Simulation summary

HISS run on interstitial Cl in amorphous In-Ga oxide (In:Ga = 1:5), at a site where it rests at charge -1 as a chloride ion, with Cl bonded to Ga at 2.33 Å, Ga at 2.67 Å, Fermi level at the conduction band minimum, against ½Cl2 (remark: a learned potential made the glass; not checked against measurements; one site in one model) finished: energy required to form the defect in charge state -1 = -1.56 eV